Computed values

HSE06-D3(BJ)//r²SCAN+rVV10 predicts that the reaction F* + H* → HF(g) (recombinative desorption) at facing atoms of two dimer rows (Si-F and Si-H) on silicon (001)-2x1 passivated with hydrogen except at the sites involved (lateral cell size 2.36 nm²) (remark: its k-points omit Γ, so the gap may be too wide) has a slab LUMO energy relative to vacuum after the reaction step (any gaseous product removed) of -3.75 eV.